Simulation summary

- isolated Ru adatom on Au(111) under 3% biaxial compressive strain: r2SCAN+rVV10 adatom–Au bond length (shortest) at the lowest-barrier diffusion transition state 2.63 Å, vertical distance above the clean surface's outermost atom at the saddle of the minimum-barrier hop 1.97 Å, Bader charge at the saddle point for the most favorable hop 0.47 e, abs(ms) of the adatom from Hirshfeld partitioning, saddle point of the lowest-barrier hop 2.91 μ_B